Simulation summary

InP: InP with 3 P removed, in charge state +1, structure 1de7a9 by r²SCAN => net change in energy since the start -0.35 eV
Si: silicon with 2 C and 1 Ni added, and 1 Si removed, structure 85ffaa by PBEsol => net change in energy since the start -2.28 eV
HfO2: monoclinic HfO2 with 4 O added, structure c22e6a by PBEsol => net change in energy since the start 0.97 eV
Al2O3: the α-Al2O3(0001) surface with 2 Cl and 2 H added, structure 2cbee4 by PBEsol => net change in energy since the start 0.43 eV